{"compound": "amorphous indium-zinc oxide (1:3 In:Zn)", "system": "Zn atom (neighbours O at 1.87, 1.95 and 2.02 Å; H at 1.64 Å; nearest metal Zn at 2.75 Å; 1.64 Å from the defect) at an O vacancy holding one H (charge +1; as H on metal; the missing O was bonded to 4 Zn; nearest metals Zn at 1.7 Å, Zn at 2.0 Å, Zn at 2.4 Å, Zn at 2.6 Å and Zn at 3.4 Å)", "method": "LAK ΔSCF on r2SCAN geometries", "remark": "not checked against measurements; a learned potential made the glass; includes a lasting rearrangement of the glass; without the cell's charged background, about 0.2 eV higher per unit of positive charge", "E_B(Zn 2p) − ⟨E_B(Zn 2p, defect-free film)⟩ [eV]": 0.02}
{"compound": "amorphous indium-zinc oxide (1:5 In:Zn)", "system": "Zn atom (with a share of the trapped electrons; neighbours O at 1.98, 1.99 and 2.00 Å; nearest metal In at 2.60 Å; 2.25 Å from the defect) at interstitial H (charge -1; as a hydroxyl; nearest metals Zn at 2.3 Å, Zn at 2.3 Å, Zn at 2.6 Å, Zn at 2.7 Å and Zn at 2.9 Å)", "method": "HSE06 ΔSCF on r2SCAN geometries", "remark": "not checked against measurements; a learned potential made the glass; it may ionize in a larger cell; metals trap two of the electrons, and in HSE06 such forms are almost never as stable as charge +1; without the cell's charged background, about 0.2 eV higher per unit of positive charge", "E_B(Zn 2p) − ⟨E_B(Zn 2p, defect-free film)⟩ [eV]": -0.31}
{"compound": "a-In–Ga–Zn–O with cation ratio In:Ga:Zn = 1:1:2", "system": "Zn atom (neighbours O at 1.88, 1.91 and 2.00 Å; H at 1.80 Å; nearest metal In at 3.05 Å; 1.8 Å from the defect) at an O vacancy holding two H (charge +2; as one H on metal and a hydroxyl; the missing O was bonded to 1 In, 1 Ga and 2 Zn; nearest metals In at 2.0 Å, Zn at 2.2 Å, Zn at 2.4 Å, Ga at 2.6 Å and Zn at 3.5 Å)", "method": "LAK ΔSCF on r2SCAN geometries", "remark": "not checked against measurements; a learned potential made the glass; includes a lasting rearrangement of the glass; without the cell's charged background, about 0.2 eV higher per unit of positive charge", "E_B(Zn 2p) − ⟨E_B(Zn 2p, defect-free film)⟩ [eV]": 0.45}
{"compound": "InGaZnO4 (amorphous, low density, 5.53 g/cm³)", "system": "Zn atom (neighbours O at 1.86, 1.92, 2.08 and 2.09 Å; nearest metal Zn at 2.89 Å; 2.42 Å from the defect) at interstitial H (charge +1; as a hydroxyl; nearest metals Zn at 2.4 Å, Zn at 2.4 Å, Zn at 2.4 Å, Ga at 2.4 Å and In at 2.7 Å)", "method": "HSE06 ΔSCF on r2SCAN geometries", "remark": "not checked against measurements; a learned potential made the glass; without the cell's charged background, about 0.2 eV higher per unit of positive charge", "E_B(Zn 2p) − ⟨E_B(Zn 2p, defect-free film)⟩ [eV]": 0.29}
{"compound": "amorphous In-Ga-Zn oxide (In:Ga:Zn = 2:1:1)", "system": "Zn atom (neighbours O at 1.92, 1.94 and 2.22 Å; H at 1.62 Å; nearest metal Ga at 3.29 Å; 1.62 Å from the defect) at interstitial H (charge -1; as H on metal; nearest metals Zn at 1.6 Å, Ga at 1.8 Å, In at 3.0 Å, In at 3.2 Å and Zn at 3.3 Å)", "method": "LAK ΔSCF on r2SCAN geometries", "remark": "not checked against measurements; a learned potential made the glass; usually not the lowest form at this charge; without the cell's charged background, about 0.2 eV higher per unit of positive charge", "E_B(Zn 2p) − ⟨E_B(Zn 2p, defect-free film)⟩ [eV]": -0.16}
{"compound": "a-In–Ga–Zn–O with cation ratio In:Ga:Zn = 1:1:4", "system": "Zn atom (with a share of the trapped electrons; neighbours O at 1.98, 2.00 and 2.02 Å; nearest metal Zn at 2.52 Å; 1.86 Å from the defect) at an O vacancy (charge 0; the missing O was bonded to 4 Zn; nearest metals Zn at 1.5 Å, Zn at 1.8 Å, Zn at 1.9 Å, Zn at 3.2 Å and Zn at 3.3 Å)", "method": "HSE06 ΔSCF on r2SCAN geometries", "remark": "not checked against measurements; a learned potential made the glass", "E_B(Zn 2p) − ⟨E_B(Zn 2p, defect-free film)⟩ [eV]": -0.14}
{"compound": "amorphous In-Ga-Zn oxide (In:Ga:Zn = 5:1:3)", "system": "Zn atom (neighbours O at 1.90, 1.94, 1.99 and 2.02 Å; nearest metal Zn at 2.95 Å; 2.53 Å from the defect) at interstitial H (charge +1; as a hydroxyl; nearest metals Ga at 2.4 Å, Zn at 2.5 Å, Zn at 2.6 Å, Zn at 3.1 Å and Ga at 3.2 Å)", "method": "HSE06 ΔSCF on r2SCAN geometries", "remark": "not checked against measurements; a learned potential made the glass; includes a lasting rearrangement of the glass; without the cell's charged background, about 0.2 eV higher per unit of positive charge", "E_B(Zn 2p) − ⟨E_B(Zn 2p, defect-free film)⟩ [eV]": 0.06}
{"compound": "a-In–Ga–Zn–O with cation ratio In:Ga:Zn = 3:1:2", "system": "Zn atom (neighbours O at 1.99, 2.05, 2.05 and 2.14 Å; H at 1.82 Å; nearest metal In at 2.74 Å; 1.82 Å from the defect) at interstitial H (charge -1; as H on metal; nearest metals Zn at 1.8 Å, In at 1.9 Å, In at 2.8 Å, Zn at 3.1 Å and Ga at 3.3 Å)", "method": "r2SCAN ΔSCF", "remark": "not checked against measurements; a learned potential made the glass; usually not the lowest form at this charge; without the cell's charged background, about 0.2 eV higher per unit of positive charge", "E_B(Zn 2p) − ⟨E_B(Zn 2p, defect-free film)⟩ [eV]": -0.13}
{"compound": "a-In–Ga–Zn–O with cation ratio In:Ga:Zn = 2:1:3", "system": "Zn atom (with a share of the trapped electrons; neighbours O at 1.87, 2.19 and 2.22 Å; nearest metal In at 2.46 Å; 2.41 Å from the defect) at an O vacancy holding one H (charge -1; as H on metal; the missing O was bonded to 1 In, 1 Ga and 2 Zn; nearest metals In at 1.9 Å, Ga at 1.9 Å, Zn at 2.4 Å, Zn at 2.4 Å and Zn at 3.4 Å)", "method": "LAK ΔSCF on r2SCAN geometries", "remark": "not checked against measurements; a learned potential made the glass; it may ionize in a larger cell; metals trap two of the electrons, and in HSE06 such forms are almost never as stable as charge +1; without the cell's charged background, about 0.2 eV higher per unit of positive charge", "E_B(Zn 2p) − ⟨E_B(Zn 2p, defect-free film)⟩ [eV]": 0.51}
{"compound": "amorphous gallium-zinc oxide (5:1 Ga:Zn)", "system": "random atom, no defects", "method": "r2SCAN ΔSCF", "remark": "not checked against measurements; a learned potential made the glass", "Zn 2p core-level shift (CLS) from the mean Zn 2p BE of the defect-free film, maximum across 4 sites [eV]": -0.14, "1σ spread of the Zn 2p core-level binding-energy shift over 4 sites [eV]": 0.18}
{"compound": "a-In–Ga–Zn–O with cation ratio In:Ga:Zn = 4:2:3", "system": "Zn atom (with a share of the trapped electrons; neighbours O at 1.94, 2.07 and 2.08 Å; nearest metal In at 2.78 Å; 2.22 Å from the defect) at an O vacancy holding one H (charge -1; as H on metal; the missing O was bonded to 2 In and 2 Zn; nearest metals In at 2.1 Å, Zn at 2.2 Å, Zn at 2.3 Å, In at 2.4 Å and In at 2.8 Å)", "method": "LAK ΔSCF on r2SCAN geometries", "remark": "not checked against measurements; a learned potential made the glass; it may ionize in a larger cell; metals trap two of the electrons, and in HSE06 such forms are almost never as stable as charge +1; without the cell's charged background, about 0.2 eV higher per unit of positive charge", "E_B(Zn 2p) − ⟨E_B(Zn 2p, defect-free film)⟩ [eV]": -0.39}
{"compound": "amorphous gallium-zinc oxide (1:2 Ga:Zn)", "system": "Zn atom (with a share of the trapped electrons; neighbours O at 1.96 and 2.01 Å; nearest metal Zn at 2.45 Å; 1.54 Å from the defect) at an O vacancy holding one H (charge -1; as H on metal; the missing O was bonded to 1 Ga and 3 Zn; nearest metals Zn at 1.5 Å, Zn at 1.6 Å, Zn at 1.8 Å, Zn at 2.0 Å and Zn at 3.3 Å)", "method": "HSE06 ΔSCF on r2SCAN geometries", "remark": "not checked against measurements; a learned potential made the glass; metals trap two of the electrons, and in HSE06 such forms are almost never as stable as charge +1; without the cell's charged background, about 0.2 eV higher per unit of positive charge", "E_B(Zn 2p) − ⟨E_B(Zn 2p, defect-free film)⟩ [eV]": 0.46}
{"compound": "amorphous gallium-zinc oxide (1:1 Ga:Zn)", "system": "Zn atom (neighbours O at 1.89, 1.95, 1.95 and 2.11 Å; nearest metal Zn at 2.81 Å; 2.24 Å from the defect) at an O vacancy (charge +2; the missing O was bonded to 1 Ga and 3 Zn; nearest metals Ga at 2.1 Å, Zn at 2.2 Å, Zn at 2.2 Å, Zn at 2.2 Å and Ga at 3.0 Å)", "method": "r2SCAN ΔSCF", "remark": "not checked against measurements; a learned potential made the glass; includes a lasting rearrangement of the glass; without the cell's charged background, about 0.2 eV higher per unit of positive charge", "E_B(Zn 2p) − ⟨E_B(Zn 2p, defect-free film)⟩ [eV]": 0.08}
{"compound": "amorphous In-Ga-Zn oxide (In:Ga:Zn = 4:1:1)", "system": "Zn atom (neighbours O at 1.92, 1.98 and 2.06 Å; H at 1.74 Å; nearest metal Zn at 2.74 Å; 1.74 Å from the defect) at interstitial H (charge -1; as H on metal; nearest metals Zn at 1.7 Å, In at 2.3 Å, In at 2.4 Å, In at 2.5 Å and In at 3.0 Å)", "method": "HSE06 ΔSCF on r2SCAN geometries", "remark": "not checked against measurements; a learned potential made the glass; usually not the lowest form at this charge; includes a lasting rearrangement of the glass; without the cell's charged background, about 0.2 eV higher per unit of positive charge", "E_B(Zn 2p) − ⟨E_B(Zn 2p, defect-free film)⟩ [eV]": 0.05}
{"compound": "amorphous In-Ga-Zn oxide (In:Ga:Zn = 3:1:1)", "system": "Zn atom (neighbours O at 1.96, 2.01 and 2.04 Å; H at 1.69 Å; nearest metal In at 3.10 Å; 1.69 Å from the defect) at an O vacancy holding two H (charge 0; as two H on metals; the missing O was bonded to 2 In and 2 Zn; nearest metals Zn at 1.9 Å, In at 2.2 Å, Zn at 2.5 Å, In at 2.5 Å and Zn at 3.0 Å)", "method": "r2SCAN ΔSCF", "remark": "not checked against measurements; a learned potential made the glass", "E_B(Zn 2p) − ⟨E_B(Zn 2p, defect-free film)⟩ [eV]": -0.01}
{"compound": "amorphous indium-zinc oxide (1:1 In:Zn)", "system": "Zn atom (with a share of the trapped electrons; neighbours O at 1.95 and 1.96 Å; nearest metal Zn at 2.59 Å; 1.35 Å from the defect) at an O vacancy (charge 0; the missing O was bonded to 1 In and 3 Zn; nearest metals Zn at 1.4 Å, Zn at 1.8 Å, Zn at 1.9 Å, In at 2.3 Å and Zn at 3.0 Å)", "method": "r2SCAN ΔSCF", "remark": "not checked against measurements; a learned potential made the glass", "E_B(Zn 2p) − ⟨E_B(Zn 2p, defect-free film)⟩ [eV]": 0.35}
{"compound": "wurtzite zinc oxide", "space_group": "No. 186", "system": "cadmium incorporated on the zinc sublattice, charge 0, atom: Zn with 4 O at 1.97 to 1.99 Å, 5.2 Å from the defect", "method": "PBEsol ΔSCF on r2SCAN geometries", "remark": "such values missed their lab check, which had only other elements", "Zn 2p core-level shift relative to the perfect crystal [eV]": 0.04}
{"compound": "amorphous In-Ga-Zn oxide (In:Ga:Zn = 2:2:1)", "system": "Zn atom (neighbours O at 1.98, 1.99, 2.01, 2.06 and 2.27 Å; nearest metal Ga at 2.72 Å), defect-free, quenched sample 4", "method": "HSE06 ΔSCF on r2SCAN geometries", "remark": "not checked against measurements; a learned potential made the glass", "E_B(Zn 2p) − ⟨E_B(Zn 2p, defect-free film)⟩ [eV]": -0.30}
{"compound": "amorphous HfO2 film on amorphous InGaZn4O7", "system": "Zn atom (bonded to 4 O at 1.95 to 2.06 Å; 3.2 Å from the defect's centre; 1.8 Å into the amorphous InGaZn4O7 from the interface) at an O vacancy with added 2 H (charge +4; 1.2 Å into the amorphous InGaZn4O7 from the interface) in a stack", "method": "r2SCAN ΔSCF on HSE06 geometries", "remark": "atoms' shifts narrowly missed their lab check; one small model of the interface; includes a wider rearrangement of the stack; the passivant doesn't stay bonded at the defect", "Zn 2p chemical shift from the average binding energy in the bulk-like region of the amorphous InGaZn4O7 in the absence of the defect [eV]": 0.40}